compound & symmetry & method & result \\
\hline
MnPdAs & P-62m & r2SCAN meta-GGA & bulk modulus K 119 GPa \\
BaNiSn₃ & I4mm & DFT (PBEsol) & net spin moment 0.00 μ_B/atom \\